{"compound": "RuAl", "space_group": "Pm-3m", "system": "free-standing 0.78 nm thick (111) film, 9 atomic layers, both faces Al-terminated, with 6.5 O atoms/nm² adsorbed in an ordered layer on the top face", "method": "RPBE on rescaled r²SCAN geometries", "remark": "not checked against measurements", "adsorption energy per O atom relative to ½ O2 (negative = bound, no ZPE) [eV]": -2.42}
{"compound": "single P adatom on one-layer MoS2", "method": "r²SCAN+rVV10", "remark": "this method missed its lab check on barriers", "activation energy for adatom hopping along the easiest direction [eV]": 0.608}